Calculated properties

Within r2SCAN with HSE06 band edges, a Mg-for-Sm substitution in RbSmMo$_{2}$O$_{8}$ (No. 60) is found to have a unpaired electrons outside 4f shells (charge +1) of 0.00, a unpaired electrons outside 4f shells (charge 0) of 1 and a unpaired electrons outside 4f shells (charge -1) of 0.00. A Mg-for-Tb substitution in KTbS$_{2}$ (No. 166) was studied in r2SCAN+rVV10 with HSE06 band edges, where its unpaired electrons outside 4f shells (charge +1) equals 0.00, its unpaired electrons outside 4f shells (charge 0) equals 1 and its unpaired electrons outside 4f shells (charge -1) equals 0.00.